At the HSE06 level, a (110) slab of intermetallic MgZrPd2 [Fm-3m] (slab thickness = 4.6 Å) shows a calculated bandgap energy of 0.00 eV.